Computed values

SrZnPd4 (space group Cmmm) by SevenNet-l3i5 (machine-learned potential) (remark: doubtful: the cell and its end members may not have kept one structure) => mixing enthalpy with respect to P6/mmm SrZn5 and P6/mmm SrPd5 -204.5 meV per atom